PBE+D3 predicts that S(C) (site 3 of 5) in Si6C5Ge in No. 8 (1 out of 15) (remark: doubtful: it includes the strain energy of another functional's geometry) has a substitution energy E_sub of 0.94 eV. RPBE predicts that Nb(Zr) (site 2 of 2) in HfZr3O8 in No. 25 (1 out of 12) (remark: doubtful: it includes the strain energy of another functional's geometry) has a substitution energy E_sub of 3.21 eV. SevenNet-l3i5 (machine-learned potential) gives In(Ge) in ScGeSbTe4 in No. 160 (1 out of 4) (remark: doubtful: it includes the strain energy of another functional's geometry) a substitution energy E_sub of -0.43 eV. PBE+D3(BJ) gives Sb(Ti) in TiSnS2Se2 in No. 156 (1 out of 4) a substitution energy E_sub of 2.97 eV. SCAN predicts that Sc substituting for Sr in Sr2TiNbO6 in I4/m (1 in 6) (remark: doubtful: it includes the strain energy of another functional's geometry) has a substitution energy E_sub of 1.84 eV. PBE+D3(BJ) gives Al substituting for Zn (site 2 of 3) in 6H-ZnS in P63mc (1 in 18) (remark: doubtful: it includes the strain energy of another functional's geometry) a substitution energy E_sub of 1.36 eV. r2SCAN predicts that Sb substituting for Sn (next to 6 Se) in Sn2SSe3 in P3m1 (1 in 8) (remark: doubtful: it includes the strain energy of another functional's geometry) has a substitution energy E_sub of 0.88 eV. PET-OMat-S+D3(BJ) (machine-learned potential) gives Hg(La) in AuLaO2 in No. 194 (1 out of 8) a substitution energy E_sub of 8.93 eV. PBE gives Nb(Hf) in HfTiSi2 in No. 11 (1 out of 8) a substitution energy E_sub of 0.33 eV. PBE gives Cl substituting for O in Si2N2O in Cmc21 (1 in 6) (remark: doubtful: it includes the strain energy of another functional's geometry) a substitution energy E_sub of 6.16 eV. PBEsol gives Nb(Cr) in WCr2P3 in No. 187 (1 out of 8) a substitution energy E_sub of -0.46 eV. PBE gives Se(S) in Sn2STe in No. 166 (1 out of 7) (remark: doubtful: it includes the strain energy of another functional's geometry) a substitution energy E_sub of -0.09 eV.